Compound, Space group, Method, Remark, Density of states within about 0.2 eV of the Fermi energy [states/eV per atom]
ordered GaSb0.75P0.25, "P-43m, No. 215", AM05+SOC, -, 0.029
ZrSnTe4, P2/m, SOGGA, doubtful, 0.421